{"compound": "O vacancy near the amorphous Al₂O₃/amorphous InGaZn₄O₇ interface", "system": "5.0 Å from interface 2 in a-InGaZn₄O₇, coordinated by 1 Ga, 3 In and 1 Zn", "method": "TASK", "remark": "one site in one model; shallow levels aren't counted; a lower structure may be missing", "stable charge with the Fermi level at the VBM of amorphous InGaZn4O7 [e]": 2, "stable charge with the Fermi level at the CBM of amorphous InGaZn4O7 [e]": 0.00}
{"compound": "O vacancy with added N near the amorphous HfO₂/amorphous InGaZn₄O₇ interface", "system": "0.6 Å deep in a-InGaZn₄O₇, measured from interface 1", "method": "HISS", "remark": "one site in one model; shallow levels aren't counted; its depth differs with its charge", "stable charge with the Fermi level at the VBM of amorphous InGaZn4O7 [e]": 2, "stable charge with the Fermi level at the CBM of amorphous InGaZn4O7 [e]": -1}